Computed values

With r2SCAN on HSE06 geometries, we obtain for P replacing Al (PAl) in wurtzite aluminium nitride (charge -1, spin 1/2, about Cs symmetry, nucleus: Al with 4 N at 1.87 to 1.90 Å, 6.63 Å from the atom with the most spin, mean of 2 alike) (remark: this charge is never the stable one; rough, as it's sensitive to the k-mesh; the isotropic part lacks core polarization) a ²⁷Al isotropic hyperfine coupling constant of 7.33 MHz and a ²⁷Al anisotropic hyperfine constant b (A∥ = a + 2b) of 0.25 MHz.
With HSE06, we obtain for Y on Al's site next to interstitial O in α-Al2O3 [R-3c] (charge -1, spin 1/2, about C1 symmetry, nucleus: Al with 6 O at 1.84 to 2.02 Å, 1.84 Å from the atom with the most spin) (remark: this charge is never the stable one; the isotropic part lacks core polarization) a ²⁷Al isotropic hyperfine coupling constant of -17.6 MHz and a ²⁷Al anisotropic hyperfine constant b (A∥ = a + 2b) of 1.02 MHz.